Simulation summary

Compound  Functional  Remark  Result
tetragonal MoO$_{2}$ (100)/monoclinic SrSiO$_{3}$ (10-1) contact  r2SCAN+rVV10 with HSE06 band edges  this method failed a lab check: a barrier's change between two metals on one substrate  φ$_{Bn}$ 2.57 eV; φ$_{Bp}$ 3.89 eV
Fm-3m Cu(111) on P-3m1 HfSe2(0001)  r2SCAN+rVV10 with HSE06 band edges  this method failed a lab check: a barrier's change between two metals on one substrate  φ$_{Bn}$ 0.154 eV; φ$_{Bp}$ 0.845 eV
Ir (111) on a Pb-terminated tetragonal perovskite-type PbTiO$_{3}$ (100) substrate  r2SCAN+rVV10 with HSE06 band edges  -  φ$_{Bn}$ 1.36 eV
cubic Na (110)/cubic Cs$_{2}$ZrCl$_{6}$ (110) contact  r2SCAN+rVV10 with HSE06 band edges  this method failed a lab check: a barrier's change between two metals on one substrate  φ$_{Bn}$ 0.382 eV; φ$_{Bp}$ 4.54 eV
Au (100)–single-layer WS$_{2}$ interface  r2SCAN+rVV10 with HSE06 band edges  this method failed a lab check: a barrier's change between two contacts, against spectra  φ$_{Bn}$ 0.843 eV; φ$_{Bp}$ 1.22 eV
P63/mmc Mg(0001) on Fm-3m Na2Se(110), fit 3  r2SCAN+rVV10 with HSE06 band edges  this method failed a lab check: a barrier's change between two metals on one substrate  φ$_{Bn}$ 0.432 eV; φ$_{Bp}$ 2.52 eV
P63/mmc Cd(10-11) on Fm-3m CaO(100)  r2SCAN+rVV10 with HSE06 band edges  this method failed a lab check: a barrier's change between two metals on one substrate  φ$_{Bn}$ 2.11 eV; φ$_{Bp}$ 3.20 eV
Pnma NiGe(101) on Immm Sr2PdO3(001)  r2SCAN+rVV10 with HSE06 band edges  this method failed a lab check: a barrier's change between two metals on one substrate  φ$_{Bn}$ 0.407 eV; φ$_{Bp}$ 1.62 eV
cubic ThP (100)/orthorhombic Na$_{2}$PtO$_{2}$ (001) contact, lattice match 2  r2SCAN+rVV10 with HSE06 band edges  this method failed a lab check: a barrier's change between two metals on one substrate  φ$_{Bn}$ 1.04 eV; φ$_{Bp}$ 2.14 eV
orthorhombic CuSe$_{2}$ (001)/tetragonal YVO$_{4}$ (110) contact  r2SCAN+rVV10 with HSE06 band edges  this method failed a lab check: a barrier's change between two metals on one substrate  φ$_{Bn}$ 0.903 eV; φ$_{Bp}$ 3.55 eV
monoclinic Ni$_{5}$Ge$_{3}$ (100)/cubic BP (110) contact, lattice match 4  r2SCAN+rVV10 with HSE06 band edges  this method failed a lab check: a barrier's change between two metals on one substrate  φ$_{Bn}$ 1.23 eV; φ$_{Bp}$ 0.719 eV
tetragonal RuO$_{2}$ (101)/rhombohedral LiRhO$_{2}$ (0001) contact  r2SCAN+rVV10 with HSE06 band edges  this method failed a lab check: a barrier's change between two metals on one substrate  φ$_{Bn}$ 2.26 eV; φ$_{Bp}$ 1.12 eV
orthorhombic CrB (021)/orthorhombic Ca$_{2}$SnO$_{4}$ (010) contact, lattice match 4  r2SCAN+rVV10 with HSE06 band edges  this method failed a lab check: a barrier's change between two metals on one substrate  φ$_{Bn}$ 1.07 eV; φ$_{Bp}$ 3.40 eV
hexagonal Re (0001)/rhombohedral Ba$_{3}$As$_{2}$O$_{8}$ (0001) contact  r2SCAN+rVV10 with HSE06 band edges  this method failed a lab check: a barrier's change between two metals on one substrate  φ$_{Bn}$ 1.46 eV; φ$_{Bp}$ 4.81 eV
Ga (010) on a HfO$_{2}$ (110) (polar orthorhombic hafnia type) substrate  r2SCAN+rVV10 with HSE06 band edges  -  φ$_{Bn}$ 2.21 eV
cubic Al (111)/orthorhombic PtF$_{4}$ (100) contact  r2SCAN+rVV10 with HSE06 band edges  this method failed a lab check: a barrier's change between two metals on one substrate  φ$_{Bn}$ 1.46 eV; φ$_{Bp}$ 1.84 eV